Simulation summary

TaVTi4Ga2 (I4/mmm), +2% biaxial strain in the (001) plane by r²SCAN => magnetic moment 0.33 μB/atom